We ran r2SCAN on the PtGe3O8(001) surface [C2/m, #12] and found that its specific surface energy is 1.48 J m⁻². We ran r2SCAN+rVV10 on the BeHPO4·H2O(012) surface [P1, #1] and found that its specific surface energy is 0.55 J m⁻².